Calculated properties

Crystal	Symmetry	System	Method	Result
rhombohedral Si₅CSn₄	R3m	P = 1.5 GPa	PET-OMat-S (machine-learned potential)	average volume per atom 23 Å^3/atom
tetragonal CaCrCoC₂	I-4m2	parallel spins	rVV10	density of electronic states g(E) within roughly 0.4 eV on either side of the Fermi level 0.698 states/eV per atom; DOS spin polarization near E_F -7.37 %